First-principles data

Calculations on TaNbGaC (space group Pm) (1/1 superlattice) with DFT-r2SCAN yield an average distance from Ta to its 3 nearest neighbors of 2.171 Å and an average distance from Nb to its 3 nearest neighbors of 2.193 Å.